- CoAl5Te3O18 (space group Cmm2), (110) surface, no spin: DFT (r2SCAN) (remark: may be polar) surface energy 1.8 J m⁻²
- cubic Nd₂Ge₂O₇ (space group Fd-3m): hybrid DFT (HSE06) (remark: 4f levels left out) computed VBM–CBM gap 4.3 eV
- W5O14 (space group Cmmm): DFT (r2SCAN) cell volume per atom 14 Å³ per atom
- orthorhombic Ga₂MgSiAs₄ (space group Pmn2₁): r²SCAN+rVV10 heat of formation -0.4 eV atom⁻¹
- rhombohedral CaCrTiP₃O₁₂ (space group R3c): r²SCAN+U D_calc 3.09 g/cm³, energy above the convex hull of competing phases -5 meV per atom
- tetragonal ZrO₂ (space group P4₂/nmc), carriers: holes: HSE06 with spin-orbit coupling where it matters, averaged at 300 K, over all directions ⟨m_h*⟩ (HSE06) 1.76 m0
- hexagonal MnTiB₄ (space group P6/mmm): DFT (r2SCAN) cell volume per atom 8 Å³ per atom
- InGe3P (space group Imm2): r²SCAN+rVV10 computed E_g^dir 0.51 eV